Compound  Space group  Method  Result
CoHf₂SrP₄  R3̄m, rhombohedral  DFT (r2SCAN)  crystallographic density Dx 6.79 g cm⁻³; energy relative to competing phases 92 meV per atom; cohesive energy of the solid 5.20 eV atom⁻¹; DOS at the Fermi level 0.26 per eV per atom
Zr₅YO₉Se₂F  Pmm2, orthorhombic  DFT (r2SCAN)  crystallographic density Dx 5.87 g cm⁻³; energy relative to competing phases 64 meV per atom; cohesive energy of the solid 6.97 eV atom⁻¹